DFT results

Y3Sn3Ge in Cmcm was studied in SG4, where its mean atomic volume equals 25 Å³/atom.

A (11-20) slab of Mg4IrPtIn2 in P-6m2 (d_slab = 11.5 Å) was studied in PBEsol, where its surface energy σ equals 1.1 J m⁻².

Ba2LaAcO4I2 in Amm2 was studied in optPBE-vdW, where its maximum phonon frequency at Γ (simulation cell) equals 533.2 cm^-1 and its energy of mixing ΔE_mix (reference states: BaAcO2I and BaLaO2I, both in space group I4mm) equals -0.814 meV atom⁻¹.

A (010) slab of Sr2CeIrO6 in P21/c (d_slab = 11.7 Å) was studied in PBEsol, where its mean NN distance equals 2.091 angstrom, its film thickness t from the outermost nuclear positions equals 10.66 angstrom and its minimum interatomic distance equals 1.858 angstrom.

BeZn4S5 in R3m was studied in HSE06, where its ΔH_f equals -1.0 eV per atom.

Within r²SCAN-L, PtNi3Si4 in P21/m is found to have a density of electronic states g(E) within roughly 0.4 eV on either side of the Fermi level of 0.289 states/eV per atom.

Within r²SCAN+D3(BJ), Ag2BC11F10 in Cm (dopants on nearby sites) is found to have a minimum B–B separation of 1.726 angstrom.

An As-for-Ti substitution (As_Ti) in cubic dititanium carbide (on 1 of 32 sublattice sites) was studied in LDA (remark: doubtful: it includes the strain energy of another functional's geometry), where its energy of substitution equals 3.0 eV.